Calculated properties

1. surface-hydroxylated m-HfO2(-111) (2.3 OH_t and 2.3 OH_br per nm²), surface Hf atom (bonded to 6 O, and to O of the adsorbate; 1.8 Å below the adsorbate-free surface's top heavy atom; one of 2 alike) beside reacted acetylacetone (enol) (split into C5H7O2 (on Hf) and H (on O)), adsorption density 0.76 nm⁻²: HSE06 ΔSCF on r²SCAN+rVV10 geometries (remark: its lab check passed, but had no case like this; other products may be lower; less sure for a transition metal in a compound) Hf 4f7/2 relative binding energy (substrate line set to zero) 0.13 eV
2. amorphous SiO2 with 4.1 OH groups/nm², Hf atom (in C6H16HfN2; bonded to 2 N, and to 2 O of the surface) of the adsorbed product of the step O-H* + O-Hf(NEtMe)3* → (O)2Hf(NEtMe)2* + HNEtMe (earlier: Hf(NEtMe)4 binds at O-H and loses NEtMe as HNEtMe), adsorption density 0.69 nm⁻²: HSE06 ΔSCF on r²SCAN+rVV10 geometries (remark: not checked against measurements; one small patch, and a learned potential made the glass; the surface is metastable, as it has a lower form; the product may have lower forms; less sure for a transition metal in a compound) chemical shift of the Hf 4f7/2 binding energy relative to hafnium bonded to 4 nitrogen atoms in gaseous tetrakis(ethylmethylamido)hafnium 1.41 eV
3. hydroxylated α-Al2O3(0001), with 15.3 bridging OH per nm², Hf atom (in Cl2HHfO; bonded to O and 2 Cl, and to 3 O of the surface) of the adsorbed product of the step O-HfCl3* + H2O → O-HfCl2(OH)* + HCl (earlier: HfCl4 binds at O-H and loses Cl as HCl), coverage 0.73 per nm²: PBEsol ΔSCF on r²SCAN+rVV10 geometries (remark: not checked against measurements; the product may have lower forms; less sure for a transition metal in a compound) Hf 4f7/2 binding energy shift relative to Hf bonded to 4 Cl in gas-phase HfCl4 -3.38 eV
4. (0001) face of beta-Si3N4 bearing 6.0 NH2 and 6.0 NH species per square nanometre, Hf atom (in C2H11AlHfN3; bonded to 3 N, and to 4 N of the surface) of the adsorbed product of the step Hf-N-H* + AlMe3 → Hf-N-AlMe2* + CH4 (earlier: HfCl4 binds at N-H and loses Cl as HCl, then NH3 replaces the grafted group's Cl with NH2, releasing HCl (three times)), adsorption density 0.67 nm⁻²: r²SCAN ΔSCF on r²SCAN+rVV10 geometries (remark: not checked against measurements; the product may have lower forms; less sure for a transition metal in a compound) Hf 4f7/2 binding energy shift relative to Hf bonded to 4 Cl in gas-phase HfCl4 -5.15 eV, initial-state component of the Hf 4f7/2 binding energy shift with respect to Hf coordinated by 4 Cl atoms in gaseous HfCl4 -3.93 eV, core-hole screening part of the Hf 4f7/2 CLS relative to Hf coordinated to 4 Cl in an isolated HfCl4 molecule -1.22 eV